DFT results

Compound & Symmetry & System & Theory & Result \\
\hline
HfRhCoGa & F-43m & +2.4% shear strain between [110] and [001] & r²SCAN & net magnetic moment μ 0.25 μ_B/atom \\
cubic Rb$_2$LiSbF$_6$ & Fm-3m & - & GGA-PBEsol & atomic volume 15.8 Å^3/atom \\
monoclinic ordered Sn$_{0.5}$Ge$_{0.5}$Pb$_2$ & Cm & [010] axis strained uniaxially by -3% & WC & theoretical electronic band gap 0.00 eV \\
hexagonal Y$_3$NiLiCuAl$_3$ & P-62c & - & HSE & mean density of states in a window of roughly ±0.4 eV centred on E$_F$ 0.548 states/eV per atom \\